First-principles data

- low-density a-InGaZnO4 model with ρ = 5.53 g·cm⁻³, O atom (bonded to 1 Ga and 2 Zn; 3.63 Å from the defect) at interstitial H (charge +1; as a hydroxyl; nearest metals In at 2.5 Å, Zn at 2.6 Å, Zn at 2.8 Å, Ga at 2.9 Å and Zn at 3.2 Å): HSE06 on r2SCAN geometries (remark: such values missed their lab check; a learned potential made the glass) C_Q(¹⁷O) 5.67 MHz